First-principles data

formula  symmetry  theory  remark  enthalpy of mixing ΔH_mix from the Immm end members Ba₂CaF₆ and Sr₂CaF₆ [meV/atom]
BaSrCaF6  Imm2  HSE06 hybrid DFT  doubtful: it includes the strain energy of another functional's geometry  9.003